Simulation summary

Crystal; Space group; Case; observed; Theory; Remark; E_surf [J/m2]
(110) RuGe surface; Pm-3m; film 12.7 angstroms in thickness; -; optB88-vdW; doubtful: it includes the strain energy of another functional's geometry; 1.24
(11-20) ordered Mg0.5Cd0.5Te surface; P3m1; film 4.6 angstroms in thickness; -; r2SCAN; -; 0.27
(010) MgGeP2 surface; Pna2_1; film 4.1 angstroms in thickness; -; PBE+D3(BJ); doubtful: it includes the strain energy of another functional's geometry; 0.81
Ga2Te5; I4/m; (100) surface, 7.9 Å film; -; r2SCAN; -; 0.18
(001) anticotunnite Na2S surface; -; film 16.6 angstroms in thickness; -; r2SCAN; doubtful: it includes the strain energy of another functional's geometry; 0.45
cadmoselite (CdSe); -; (10-10) face, film 3.7 angstroms in thickness; -; PET-OMat-S (machine-learned potential); -; 0.20
(010) monoclinic ZrO2 surface; P2_1/c; film 10.4 angstroms in thickness; ZrO2 (monoclinic, P21/c): mean surface energy = 2.9 J/m² (surface enthalpy, hydrated surface, averaged over facets, calorimetry on nanoparticles); rigid-ion Morse (force field); -; 3.87
(010) monoclinic HfO2 surface; P2_1/c; film 7.8 angstroms in thickness; -; PBE; doubtful: it includes the strain energy of another functional's geometry; 2.50